First-principles data

With PET-OMAD-S (machine-learned potential), we obtain for rock-salt yttrium(III) nitride [Fm-3m, cubic] (remark: without LO-TO splitting) a highest-frequency Γ mode without LO–TO splitting of 235 cm⁻¹.
With PET-OMAD-S (machine-learned potential), we obtain for CsCl-type osmium monosilicide (remark: without LO-TO splitting) a highest-frequency Γ mode without LO–TO splitting of 257 cm⁻¹.